When Sc₂NiP in #38 is calculated with DFT (r2SCAN), the ΔEf is -1.11 eV per atom.
When hexagonal WSi₂ is calculated with DFT-PBEsol, the ΔEf is -0.38 eV per atom. In the lab, WSi2 (C11 tetragonal, I4/mmm) shows a formation enthalpy of -22 kcal/mol.
When Mg₂La₂Au₂Si₃Ge in #5 is calculated with PET-MAD-S 1.6 (machine-learned potential), the ΔEf is -0.71 eV per atom.
When Cr3Si-type V₃Ni is calculated with hybrid DFT (HSE06) (remark: doubtful: it includes the strain energy of another functional's geometry), the ΔEf is -0.13 eV per atom.
We ran DFT-PBEsol on Cs₂K₂OIBr in #107 and found that its ΔEf is -1.52 eV per atom.
When CaRuCoSi₂ in #119 is calculated with hybrid DFT (HSE06), the ΔEf is -0.61 eV per atom.
We ran AM05 on Al₂AsSb in #129 and found that its ΔEf is 0.04 eV per atom.
We ran hybrid DFT (HSE06) on Ga₃AlAs₂Sb₂ in #25 and found that its ΔEf is -0.34 eV per atom.
We ran SCAN on TiCuAl₂ in #123 (remark: doubtful: it includes the strain energy of another functional's geometry) and found that its ΔEf is -0.45 eV per atom.
When ZnScAlSSe₃ in #1 is calculated with DFT (r2SCAN), the ΔEf is -1.25 eV per atom.
When Cu₂CdGeS₂Se₂ in #42 is calculated with DFT (LDA), the ΔEf is -0.40 eV per atom.
We ran DFT-PBEsol on CuAgIn in Cc and found that its ΔEf is 0.01 eV per atom.
We ran SevenNet-0 (machine-learned potential) on Sr₃OSe₂ in #164 and found that its ΔEf is -2.18 eV per atom.
When V₄Se₃S₅ in #8 is calculated with r²SCAN+D3(BJ)-ATM, the ΔEf is -1.00 eV per atom.
We ran hybrid DFT (HSE06) on YScAuAg in #216 (remark: doubtful: it includes the strain energy of another functional's geometry) and found that its ΔEf is -0.59 eV per atom.
We ran revTPSS on MgLaAu₂Zn₂ in #164 and found that its ΔEf is -0.51 eV per atom.
We ran hybrid DFT (HSE06) on Rb₂PbCd₂Se₄ in #12 and found that its ΔEf is -0.92 eV per atom.
We ran DFT (r2SCAN) on Sc3Mn2Zn in P4/mmm (remark: doubtful) and found that its ΔEf is -0.20 eV per atom.
We ran hybrid DFT (HSE06) on RbMgAuS₂ in #67 and found that its ΔEf is -1.12 eV per atom.
When Sc₃NiGa₃Ge₂ in #189 is calculated with hybrid DFT (HSE06), the ΔEf is -0.75 eV per atom.
When Cs₂KIrH₆ in #225 is calculated with r²SCAN+rVV10, the ΔEf is -0.46 eV per atom.
We ran DFT (r2SCAN) on Sc₂CoPt₃Ag₂ in #69 and found that its ΔEf is -0.63 eV per atom.
We ran DFT-PBEsol on Al3P2As in Imm2 and found that its ΔEf is -0.52 eV per atom.
When GaSc₂AlN₄ in #47 is calculated with RPA@r²SCAN, the ΔEf is -1.32 eV per atom.
When Mn₂FeCoHfZrSi₄ in #3 is calculated with r²SCAN+rVV10, the ΔEf is -0.61 eV per atom.
We ran DFT-PBEsol on KTlSe₃ in #36 and found that its ΔEf is -0.51 eV per atom.
When Pt2Au in Immm is calculated with rSCAN, the ΔEf is 0.08 eV per atom.
We ran AM05 on HgBiOTe in #5 (remark: doubtful: it includes the strain energy of another functional's geometry) and found that its ΔEf is -0.52 eV per atom.
When LaScIr in #129 is calculated with DFT-PBEsol, the ΔEf is -0.65 eV per atom.
We ran PET-MAD-S 1.6 (machine-learned potential) on Ag₃Al₅ in #25 and found that its ΔEf is -0.02 eV per atom.
We ran TM on La₂InCd in #123 and found that its ΔEf is -0.43 eV per atom.
We ran HSE06+D3(BJ) on CaAl₂S₄ in #166 and found that its ΔEf is -1.58 eV per atom.